## AlAsSZn (R3m), under biaxial strain of +3% in the (101̄0) plane
GGA-PBEsol results
softest optical mode frequency at q = 0 (negative if unstable): 71.82 1/cm

## BrH₄ILi₂O₂ (Pmm2), -1% [001] uniaxial strain
DFT-LDA results
low-frequency dielectric constant: 11.8

## Ga₃TiV₂ (Cmmm)
DFT-LDA results
remark: without LO-TO splitting
highest phonon wavenumber at q = 0 (without LO–TO splitting): 321 1/cm

## Br₃Cl₃Hg₄I₂ (Fmm2)
r2SCAN+D3(BJ) results
remark: doubtful
harmonic average of the effective mass of holes over crystal directions: 0.849 mₑ

## O₂S₃Sb₂Sr₂ (C2/m), under biaxial strain of +2.4% in the (001) plane
BEEF-vdW results
strain energy: 7.439 meV per atom
direction-averaged in-plane stress σip (positive for tension): 2.149 GPa

## Sn₅SrTe₆ (C2/m)
GGA-PBEsol results
softest optical mode frequency at q = 0 (negative if unstable): 36.79 1/cm
orientation-averaged phonon thermal conductivity at 300 K: 1.790 W/m-K
lattice thermal conductivity (κxx + κyy + κzz)/3 at 300 K with one isotope per element: 1.799 W/m-K

## Co₂Si₄VWZr₂ (C222)
SevenNet-0 (machine-learned potential) results
polycrystalline transverse sound velocity: 2.000 km/s
Debye temperature derived from elastic moduli: 275.1 K

## MgZn2As2 (P-3m1), on the lattice of MgZn2P2
GW (G0W0 from HSE06) results
computed minimum direct energy gap: 2.099 eV